Q: What does transition-state theory on optB88-vdW//r2SCAN+rVV10 give for the reaction [C2H2N3]* + Hf(NMe2)4 → NMe2* + [C2H2N3]Hf(NMe2)3 (Hf(NMe2)4 = tetrakis(dimethylamido)hafnium) at a full inhibitor layer of 1,2,4-triazole (bound by triazole + OH* → C2H2N3* + H2O; 3.4 per nm²), less one molecule per cell, on amorphous SiO2 with 4.1 OH per nm² (1.45 nm² cell, gas at 10 Pa) (remark: not checked against measurements; one patch of a glass that a learned potential made; the slab has a lower form; with estimated vibrations)?
A: The lg(k/s⁻¹) for the reaction starting from the adsorbed state, 250 °C is 9.7.